According to LDA against the same mixture, Pd3Sb (space group Fm-3m) (compare: mixture) has an E(compound) − E(competing-phase mixture) in DFT-LDA of 57 meV/atom.